DFT results

Compound	Symmetry	System	Theory	Electronic density of states near the Fermi level (within about 0.4 eV) [states/eV per atom]
CGe3	R3m	aluminum at the germanium position (AlGe) (next to 3 C), 1 out of 21	GFN1-xTB (tight binding)	0.129